- rock-salt lead selenide, ε_biax = +1% in the (110) plane: rVV10 minimum optical phonon frequency ω_min at the Γ point (imaginary modes negative) 22.57 cm-1
- ordered Ga₀.₂Al₀.₈As₀.₈Sb₀.₂ (Imm2), cell parameters taken from InAl₄As₄Sb: evGW0@r²SCAN calculated Eg 1.8 eV
- chalcopyrite magnesium germanium phosphide: LC-ωPBE+SOC cell volume per atom 21 Å³/atom
- SrLa₂S₂F₄ (I4/mmm), ε_biax = -0.5% in the (001) plane: HSE06 minimum optical phonon frequency ω_min at the Γ point (imaginary modes negative) 73.01 cm-1